Calculated properties

Calculations on hexagonal LiO [P63/mmc] (+0.5% uniaxial strain along [11-20]) with PET-MAD-S 1.6 (machine-learned potential) yield a strain energy per atom of 0.107 meV atom⁻¹ and a stress along the uniaxial loading direction (positive for tension) of 0.868 GPa. Calculations on HgCd₆PbSe₈ [Pm, monoclinic] (biaxially strained by +0.5% in the (001) plane) with LDA yield a strain energy per atom of 0.290 meV atom⁻¹ and a direction-averaged in-plane stress σ_ip (positive for tension) of 0.321 GPa.